Formula & Case & Functional & Remark & Result \\
\hline
decomposition step of surface-bound cyclic C(CH2CH2)CHCHCHCH to cyclic C(CH2CH)CHCHCHCH plus adsorbed H on Ir(100) & - & r²SCAN+rVV10//rev-vdW-DF2 & the same calculation in rev-vdW-DF2 missed its lab check & energy barrier for the surface reaction from the adsorbed initial state 0.08 eV \\
the reaction Al(C2H5)(acac)* → Al(acac)* + C2H5* on Al/Cu-terminated η2-CuAl(001) (axes b < c < a) & acac: acetylacetonate & rev-vdW-DF2 & this method missed its lab check; the barrier may be too low, as DFT didn't follow the whole path; a much lower path may exist & energy barrier for the surface reaction from the adsorbed initial state 1.69 eV \\
decomposition of surface-bound NH3 to surface-bound NH2 and H on Ru(0001) with 2.9 coadsorbed PF3 per nm² & 1.02 nm² cell & optB88-vdW//rev-vdW-DF2 & the same calculation in rev-vdW-DF2 missed its lab check on clean surfaces' barriers & energy barrier for the surface reaction from the adsorbed initial state 1.32 eV; activation energy of the reverse reaction from the separately adsorbed products 1.30 eV; change in apparent activation energy relative to the clean surface, both measured from the gas phase -0.16 eV \\
reaction Ti(N(CH3)2)2Cl2* → Ti(N(CH3)2)2Cl* + Cl* on Si-terminated C54-TiSi2(111) precovered with 5.1 I per nm² & 1.36 nm² cell & r²SCAN+rVV10//rev-vdW-DF2 & the same calculation in rev-vdW-DF2 missed its lab check on clean surfaces' barriers; the barrier may be too high, as the path starts above the reactants' lowest state; the layer rearranges into a higher form than its reference, and a lower one may exist & energy barrier for the surface reaction from the adsorbed initial state 0.39 eV \\
NH* dissociation into H* and N* on Rh(211) with 9.4 preadsorbed NH per nm² & 1.07 nm² cell & RPBE//rev-vdW-DF2 & - & energy barrier for the surface reaction from the adsorbed initial state 1.03 eV; change in apparent activation energy relative to the clean surface, both measured from the gas phase 1.33 eV \\
Hacac* → acac* + H* on the Al/Ru-terminated RuAl(110) surface & Hacac: acetylacetone (enol), acac: acetylacetonate & RPBE//rev-vdW-DF2 & - & energy barrier for the surface reaction from the adsorbed initial state 0.42 eV; ETS relative to the gas-phase reactant 0.45 eV \\
dissociation of adsorbed ZrBr into adsorbed Zr and Br on the Al-terminated (110) surface of D0₂₃-type ZrAl3 & - & rev-vdW-DF2 & this method missed its lab check & energy barrier for the surface reaction from the adsorbed initial state 1.14 eV \\
the reaction Co(iPr-dad)2* → Co(CH3CH(CH3)NCHCNCH(CH3)CH3)(iPr-dad)* + H* on Si-terminated CoSi2(111) precovered with 5.4 Cl per nm² & 1.49 nm² cell, iPr-dad: 1,4-diisopropyl-1,4-diazabutadiene & optB88-vdW//rev-vdW-DF2 & the same calculation in rev-vdW-DF2 missed its lab check on clean surfaces' barriers; the barrier may be too high, as the path starts above the reactants' lowest state & energy barrier for the surface reaction from the adsorbed initial state 1.24 eV; change in apparent activation energy relative to the clean surface, both measured from the gas phase -0.65 eV \\